DFT results

PET-OMat-S (machine-learned potential) gives PtAs [P-3m1] a bulk modulus of 117 GPa.